## CsPtF6, film with its surfaces parallel to the (11-20) planes, ~8 Å thick, indexed on the ordered crystal's axes
r2SCAN results
density of states N(E) averaged over approximately EF ± 0.2 eV: 1.792 states/eV per atom

## LaPt2PdSi2 in P-3m1, trigonal
r2SCAN results
density of states N(E) averaged over approximately EF ± 0.2 eV: 0.414 states/eV per atom

## TiAl2 in Pmmn, orthorhombic, (100)-oriented surface, 7.7 Å thin film
r2SCAN results
density of states N(E) averaged over approximately EF ± 0.2 eV: 0.798 states/eV per atom

## Cs2IrCl4Br2 in I4/mmm, tetragonal
PBEsol results
density of states N(E) averaged over approximately EF ± 0.2 eV: 0.809 states/eV per atom
spin polarisation in the vicinity of the Fermi level: -70.19 %
Voigt–Reuss–Hill shear modulus: 5.98 GPa
modulus of elasticity (Hill average): 15.33 GPa
elastic constant C11: 22.27 GPa
elastic constant C12: 6.17 GPa